| formula | symmetry | case | method | result |
|---|---|---|---|---|
| YLaSi<sub>2</sub> | #38 | on the lattice of CaLaSi2 | WC | D(E) averaged from about 0.2 eV below to about 0.2 eV above E<sub>F</sub> 0.744 states/eV per atom; mean Fermi velocity ⟨v<sub>F</sub>⟩ 3.030 10⁵ m/s |
| ScPt2Zn | P4/mmm | - | PBEsol+SOC | D(E) averaged from about 0.2 eV below to about 0.2 eV above E<sub>F</sub> 0.253 states/eV per atom; mean Fermi velocity ⟨v<sub>F</sub>⟩ 7.398 10⁵ m/s |
| PdCuZn2 | P4/mmm | - | r2SCAN meta-GGA | D(E) averaged from about 0.2 eV below to about 0.2 eV above E<sub>F</sub> 0.305 states/eV per atom; mean Fermi velocity ⟨v<sub>F</sub>⟩ 9.107 10⁵ m/s; Drude plasma energy ħω_p averaged over directions 8.148 eV; ab-plane unscreened plasma frequency 8.052 eV; c-axis Drude plasma frequency 8.337 eV; directionally averaged resistivity–mean free path product 8.059 10⁻¹⁶ Ω m² |
| VCo<sub>3</sub>Al<sub>2</sub> | #123 | on the lattice of VCo3Ga2 | DFT-LDA | D(E) averaged from about 0.2 eV below to about 0.2 eV above E<sub>F</sub> 0.654 states/eV per atom |
| Cu<sub>2</sub>Zn<sub>3</sub> | #164 | - | AM05 | D(E) averaged from about 0.2 eV below to about 0.2 eV above E<sub>F</sub> 0.349 states/eV per atom |
| TiCu<sub>3</sub>Ga<sub>4</sub> | #123 | - | HSE06 hybrid DFT | D(E) averaged from about 0.2 eV below to about 0.2 eV above E<sub>F</sub> 0.358 states/eV per atom |
| VPdAl2 | P4/mmm, #123 | - | r2SCAN meta-GGA | D(E) averaged from about 0.2 eV below to about 0.2 eV above E<sub>F</sub> 0.627 states/eV per atom; mean Fermi velocity ⟨v<sub>F</sub>⟩ 3.559 10⁵ m/s; Drude plasma energy ħω_p averaged over directions 4.254 eV; ab-plane unscreened plasma frequency 4.233 eV; c-axis Drude plasma frequency 4.296 eV; directionally averaged resistivity–mean free path product 11.60 10⁻¹⁶ Ω m² |
| SrLaN<sub>4</sub> | #5 | - | r2SCAN meta-GGA | D(E) averaged from about 0.2 eV below to about 0.2 eV above E<sub>F</sub> 0.503 states/eV per atom; Drude plasma energy ħω_p averaged over directions 4.701 eV; directionally averaged resistivity–mean free path product 11.93 10⁻¹⁶ Ω m² |